Calculated properties

Within r2SCAN+rVV10, the (0001) surface of InSnNb2S4 in R-3m is found to have a work function Φ of 6.13 eV.
The (11-1) surface of Y2WC2 in C2/c was studied in r2SCAN, where its work function Φ equals 3.34 eV.
The (100) surface of Hf2ZrSi2 in P4/mbm was studied in r2SCAN, where its work function Φ equals 3.69 eV.
Within r2SCAN, Zr7N9(1 0 1) surface in No. 12 is found to have a work function Φ of 3.57 eV.
Within r2SCAN+rVV10, Be4Sb2Te3(1 0 1) surface in No. 141 is found to have a work function Φ of 5.06 eV.
ScRu2Ga(1 1 1) surface in No. 123 was studied in r2SCAN, where its work function Φ equals 4.31 eV.
Within r2SCAN, HfW2N4(2 1 1) surface in No. 58 is found to have a work function Φ of 4.16 eV.
KNi10Ge5(0 0 1) surface in No. 123 (spin polarization neglected) was studied in RPBE, where its work function Φ equals 1.58 eV.
Within r2SCAN, the (11-2) surface of Ti3Al7 in C2/m is found to have a work function Φ of 4.38 eV.
Within r2SCAN, technetium mononitride(1 1 0) surface in No. 221 is found to have a work function Φ of 4.27 eV.
Cu2RhSiS4(1 0 2) surface in No. 121 was studied in r2SCAN, where its work function Φ equals 5.52 eV.
Within r2SCAN, Sc2W5B7(1 3 1) surface in No. 63 is found to have a work function Φ of 4.15 eV.